Computed values

At the HSE06 level, Se on the N site (6-fold site) in TiCaN₂ (Pmmn) (substitution level 1/16) shows a theoretical largest energy gap near the Fermi level of 1.524 eV and a theoretical occupied-unoccupied gap of 0.000 eV.

According to HISS, Zr on the Y site in GaRh₂YSi (P4/nmm) (substitution level 1/8) has a DOS within ~0.4 eV of EF of 0.312 states/eV per atom.

According to LDA, Cu substituting for Zr in AlB2-type ZrB2 (P6/mmm) (25% Cu) has a DOS within ~0.4 eV of EF of 0.259 states/eV per atom.

At the LDA level, a (110) film of MgCa₄Sr (approximately 8 Å thick, indexed in the unit cell of the ordered structure) shows a DOS within ~0.2 eV of EF of 1.319 states/eV per atom.

According to BEEF-vdW, SnPdGd (P-62m) has a magnetization M of 2.37 Bohr magnetons per atom.

According to HSE06, GaAgSc₂ (P4/mmm) has a theoretical band gap Eg of 0.00 eV.

At the r2SCAN level, the (11-20) facet of Zn₂Zr₃La₂ (R3m) (slab thickness = 7.6 Å) shows an average distance from each atom to its closest neighbor of 2.917 Å, a slab thickness between the outermost nuclei of 5.738 Å and a minimum nearest-neighbour distance of 2.776 Å.

According to r2SCAN, a neutral Ta monovacancy in Ni₇TaAs₂ (I4/mmm) (50-atom supercell) has a DOS within ~0.4 eV of EF of 0.478 states/eV per atom.

At the optPBE-vdW level, a sheet of NiC₄N₂H₈O₄ (C2/m) (1 layer thick) (remark: doubtful) shows a harmonic average of the effective mass of holes over crystal directions of 1.172 m_e.

According to optB86b-vdW, Al₄Ni₂Ru₃Nb (Amm2) has a DOS within ~0.2 eV of EF of 0.533 states/eV per atom.

According to AM05, Zn8Se4TeS3 (R3m) has a harmonic average of the effective mass of holes over crystal directions of 0.281 m_e.

At the r2SCAN level, Mo on the Ti site in NiCo₃Ti₂ (R-3m) (substitution level 1/8) (remark: doubtful: the cells may be in different spin or electronic states, so their differences needn't come from the stated change) shows a DOS within ~0.4 eV of EF of 0.945 states/eV per atom.

At the PBEsol level, Rh₆Ca₂B (Fm-3m) shows a lowest zone-center optical phonon frequency (negative if imaginary) of 90.97 1/cm.

At the r2SCAN+rVV10 level, As on the S site (5-fold site) in AuLaS₂ (Pbcm) (substitution level 1/16) shows a total spin magnetic moment of the cell of 1 Bohr magnetons and a maximum local spin moment of 0.260 Bohr magnetons.

At the LDA level, Na substituting for Mg in MgTe (F-43m) (1 in 16) (remark: doubtful: the moment doesn't fit the electron count, so bands are partly filled on this k-mesh) shows a total spin magnetic moment of the cell of 0.692 Bohr magnetons and a maximum local spin moment of 0.044 Bohr magnetons.

According to LDA, YScTe4 (C2/c) (remark: doubtful: it includes the strain energy of another functional's geometry) has a formation energy per atom of -1.13 eV/atom.